Computed values

Formula & Space group & Theory & Volume [Å³ per atom] \\
\hline
Zn2AuTa & No. 99 & r²SCAN & 15.6 \\